Simulation summary

orthorhombic NiTaGe (No. 44) by PBEsol → density of states within about 0.2 eV of the Fermi energy 0.441 states/eV per atom, energy relative to the Pnma phase 59.79 meV per atom